Simulation summary

Hf₃NbO₈ (No. 121), neutral v(O) (4-fold site), 24-atom cell, from the pure elements; DFT (PBE) (remark: doubtful); energy of formation 5.0 eV
SnSb2Te4, sheet; WC; valence band maximum below the vacuum level 5.0 eV
Ti2AgCu (P4mm), (110) surface, 8.9 Å film; DFT (PBE); workfunction 4.3 eV
Y2TaNbO8 (C2); r2SCAN meta-GGA; atomic volume 12 Å³/atom
ordered Hg₀.₅Zn₀.₅Te(112̄0) surface (No. 156), 4.5 Å film; DFT (PBE); electron affinity 3.5 eV
hafnium diselenide (No. 194), ultrathin sheet, 4 layers; PBE+D3(BJ); average nearest-neighbour interatomic distance 2.687 Å; z_max − z_min of the atomic positions 22.59 Å; mean spacing of neighbouring layers 6.410 Å
hexagonal lanthanum oxysulfide(112̄0) surface (No. 164), 4.1 Å film; optB86b-vdW; theoretical band gap 2.6 eV
AuCd (No. 166); DFT (PBEsol); a-axis length 3.013 Å; length of lattice vector c 13.96 Å
gold(I) bromide (No. 138), ultrathin sheet, 2 layers; HSE06@PBE; electron affinity 3.1 eV
Be₃Ti (No. 12), neutral v(Be) (site 2 of 3), 36-atom cell; r²SCAN+rVV10; density of electronic states g(E) within roughly 0.4 eV on either side of the Fermi level 0.370 states/eV per atom; spin polarization around the Fermi energy 1.77 %; net spin magnetisation per cell 7.569 μ_B; maximum spin magnetic moment on a single atom 0.761 μ_B
Ga2TeSe (P-6m2); PBE+D3(BJ); a-axis length 3.940 Å; length of lattice vector c 16.30 Å
BaPtGe (P213), (001) surface, 13.7 Å film; PET-OMAD-S (machine-learned potential); γ_surf 0.9 J m-2
Ti4C3N (Pm-3m), F substituting for N, 1 in 4; r2SCAN meta-GGA; density of electronic states g(E) within roughly 0.4 eV on either side of the Fermi level 0.246 states/eV per atom
Mn₂CoNiP₂ (No. 31); DFT (PBEsol); density of electronic states g(E) within roughly 0.4 eV on either side of the Fermi level 0.610 states/eV per atom; spin polarization around the Fermi energy -46.32 %; maximum spin magnetic moment on a single atom 2.456 μ_B
ScGaAlN₃(110) surface (No. 107), 8.6 Å film; DFT-LDA; electron affinity 2.9 eV
Sc₂Nb₂Al₃GaSb₄ (No. 8); MACE-MPA-0 (machine-learned potential); highest Γ-point phonon frequency of the simulation cell 284.4 1/cm; excess enthalpy over a mechanical mixture of Amm2 ScNbGa₂Sb₂ and Amm2 ScNbAl₂Sb₂ 5.813 meV atom⁻¹
pyrochlore lanthanum hafnate (No. 227); r2SCAN meta-GGA; atomic volume 14 Å³/atom
RuCo₂(0001) surface (No. 164), 12.5 Å film; DFT-LDA; density of electronic states g(E) within roughly 0.2 eV on either side of the Fermi level 1.691 states/eV per atom; spin polarization around the Fermi energy -23.67 %; maximum spin magnetic moment on a single atom 1.447 μ_B
Ga₃As₂Sb (No. 156), S(Sb), 1 in 4; r2SCAN meta-GGA (remark: doubtful); substitution energy E_sub -0.3 eV
Bi₃SbSeTe₅ (No. 1); PBE+D3(BJ); theoretical largest energy gap near the Fermi level 0.212 eV; theoretical energy gap between occupied and unoccupied states 0.212 eV
bütschliite K₂CaC₂O₆, Na(K), 1 in 8; DFT-LDA; theoretical largest energy gap near the Fermi level 3.900 eV; theoretical energy gap between occupied and unoccupied states 3.900 eV
TaWMo₂(010) surface (No. 35), 11.4 Å film; EAM (force field); γ_surf 2.2 J m-2
Ba2MgB6O12 (R-3), K substituting for Ba, 1 in 4; MACE-MPA-0 (machine-learned potential); substitution energy E_sub 3.6 eV
ZrTiSi2 (Pmn21); DFT (PBEsol); E_f -0.9 eV/atom